Computed values

[r2SCAN+rVV10] a-SiO2 surface, OH coverage 4.1 nm⁻², reaction O-H* + O-Ru(EtCp)* → (O)2Ru* + EtCpH (later ligand exchange; following O-H* + Ru(EtCp)(dmpd) → O-Ru(EtCp)* + Hdmpd; the grafted Ru is bonded to one O and one OH of the surface; dmpd = 2,4-dimethylpentadienyl), cell cross-section 1.45 nm² parallel to the surface (remark: one patch of a glass that a learned potential made): H-C distance at the transition state (a bond that the reaction forms) = 2.09 Å, Ru-O distance at the transition state (a bond that the reaction forms) = 2.12 Å, O-H distance at the transition state (a bond that the reaction breaks) = 1.44 Å, Ru-C distance at the transition state (a bond that the reaction breaks, shortest of 5) = 2.11 Å, Ru-C distance at the transition state (a bond that the reaction breaks, longest of 5) = 2.18 Å, lower bound on the transition state's imaginary frequency = 764 cm-1